Simulation summary

a-SiO$_{2}$ functionalized with OH at 4.1 groups/nm², adsorbed product of the step O-H* + SiMe2(NMe2)2 → O-SiMe(NMe2)2* + CH4, surface coverage 0.69 nm⁻² | r2SCAN on r2SCAN+rVV10 geometries (remark: one small patch, and a learned potential made the glass; the surface is metastable, as it has a lower form; the product may have lower forms) | ΔE$_{vac}$ (adsorbate-covered minus adsorbate-free surface): -0.43 eV
β-Si$_{3}$N$_{4}$(0001) (6.0 NH$_{2}$/nm², 6.0 NH/nm²), adsorbed product of the step N-GaMe2* + NH3 → N-GaMe(NH2)* + CH4 (earlier: GaMe3 binds at N-H and loses Me as CH4), surface coverage 0.67 nm⁻² | r2SCAN on r2SCAN+rVV10 geometries (remark: the product may have lower forms) | ΔE$_{vac}$ (adsorbate-covered minus adsorbate-free surface): 0.29 eV
bare alpha-Al$_{2}$O$_{3}$ (0001), intact adsorbed GaMe3, surface coverage 0.73 nm⁻² | r2SCAN on r2SCAN+rVV10 geometries (remark: at best metastable, as a reacted form is lower) | ΔE$_{vac}$ (adsorbate-covered minus adsorbate-free surface): -0.41 eV
clean Si(100)-p(2×2) with buckled dimers, reacted InMe3 (split into CH3In (on Si) and 2 × CH3 (on Si)), surface coverage 0.85 nm⁻² | r2SCAN on r2SCAN+rVV10 geometries (remark: other products may be lower) | ΔE$_{vac}$ (adsorbate-covered minus adsorbate-free surface): -0.82 eV
clean monoclinic HfO$_{2}$(001) surface, reacted O3 (split into O2 (on Hf) and O (on Hf and O)), surface coverage 0.95 nm⁻² | r2SCAN on r2SCAN+rVV10 geometries (remark: the surface is metastable, as it has a lower form; other products may be lower) | ΔE$_{vac}$ (adsorbate-covered minus adsorbate-free surface): 0.32 eV
bare amorphous InGaZnO4, intact adsorbed CO, coverage 0.86 per nm² | r2SCAN on r2SCAN+rVV10 geometries (remark: one small patch, and a learned potential made the glass; a bond of the surface opens) | ΔE$_{vac}$ (adsorbate-covered minus adsorbate-free surface): 0.52 eV
clean AlN(10$\bar{1}$0) surface, reacted BCl3 (split into BCl2 (on Al and N) and Cl (on Al)), surface coverage 1.08 nm⁻² | r2SCAN on r2SCAN+rVV10 geometries (remark: other products may be lower) | ΔE$_{vac}$ (adsorbate-covered minus adsorbate-free surface): 0.31 eV